1. Ni14IrZn [Amm2, orthorhombic]: r2SCAN states at the Fermi level 1.13 per eV per atom
2. La2Mg16Ag [R3m, rhombohedral]: r2SCAN states at the Fermi level 0.48 per eV per atom